thermal atomic layer deposition of iridium on Ir(111) with Ir(MeCp)(cod) as precursor and NH3 as co-reactant (doses: 10 Pa for 2 s then 100 Pa for 10 s, with 5 s purges, cod: 1,5-cyclooctadiene) was studied in a mean-field microkinetic model on r²SCAN+rVV10//rev-vdW-DF2 (worse than guessing on published processes) (remark: this model missed its lab check; the model has no sink for the precursor's carbon, so any that stays limits growth; no growth of Ir, with solid C favoured; that may be false, as this functional puts deposition too far uphill), where its net Ir growth per cycle (100 °C) equals 0.00 atoms/nm², its net Ir growth per cycle (200 °C) equals 0.00 atoms/nm², its net Ir growth per cycle (300 °C) equals 0.00 atoms/nm² and its net Ir growth per cycle (400 °C) equals 0.00 atoms/nm².